DFT results

BF3 adsorbed on amorphous InGaZnO4 with 6.9 OH per nm², coverage 0.86 per nm², intact; RPBE-D3//r²SCAN+rVV10 (remark: not checked against measurements; partly dissociated, with a bond stretched by over 18%; one small patch, and a learned potential made the glass; the surface is metastable, as it has a lower form; a bond of the surface opens); E_ads (negative for stable adsorption): -1.46 eV
Si0.5Ge0.5(100)-(2×1), with one H on each dimer atom, after adsorbing 2.4 HCl per nm², 1.23 nm² cell; r²SCAN+rVV10 (remark: a rebuilt layer, which a real surface needn't reach; from a provisional projection; one random arrangement of the alloy); mean ICOHP of the intact back bonds to Ge, Si before the modification (surface Ge bonded to 1 H of the added atoms): -5.26 eV; mean ICOHP of the intact back bonds to Ge, Si after the modification (surface Ge bonded to 1 H of the added atoms): -5.40 eV
MoI3 (molybdenum(III) iodide) (P63/mcm, no. 193); r²SCAN+rVV10//rev-vdW-DF2 (remark: has imaginary modes; open d shells are described poorly without a U; on a k-mesh that can miss the band edges); computed energy gap: 1.60 eV
(338)[1-10] symmetric tilt grain boundary in WSi2 with the C11b structure; RPBE (remark: not checked against measurements; a lower structure may exist); σGB (grain boundary energy): 2.070 J/m2